Simulation summary

At the PBE0-D3(BJ)/SMD//B3LYP-D4 level, the cleavage of the Si–O bond by H3PO4 in water for the Si(OH)3-OSi(OH)3 cluster model of SiO2 (1 further explicit water, etchant at 1 mol/L, a second alternative to the lowest path found, associative path) (remark: this method missed its lab check) shows a free energy of activation ΔG_act (25 °C, max. rise from reactants or any prior minimum) of 82.8 kJ/mol.
At the r²SCAN-D4//ωB97X-D3(BJ) level, the gas-phase abstraction Sc(Me-amd)3 + H → Sc(CH3NC(CH3)NCH2)(Me-amd)2 + H2 (Me-amd: N,N'-dimethylacetamidinate) (remark: the same calculation in ωB97M-V missed its lab check on transition metals' reaction enthalpies) shows a 298 K reaction enthalpy of -92.6 kJ/mol.
According to RPBE on rescaled r²SCAN geometries, an isolated 0.85 nm thick (100) slab of Mo2N (No. 141) (4-layer slab) has a Fermi-level DOS per atom of 0.562 states/(eV atom).
At the HSE06 hybrid DFT level, a Si atom (bonded to 3 O at 1.64 to 1.67 Å; 2.1 Å from the defect's centre; 5.9 Å into the amorphous SiO2 from the interface) at an O vacancy (charge +1; spin moment 1 μB; 4.6 Å into the amorphous SiO2 from the interface) in a stack of SiO2/4H-SiC(1-100) stack (remark: one small model of the interface; atoms move off their sites) shows a ground-state intrinsic atomic orbital charge q_IAO of Si of 1.40 e.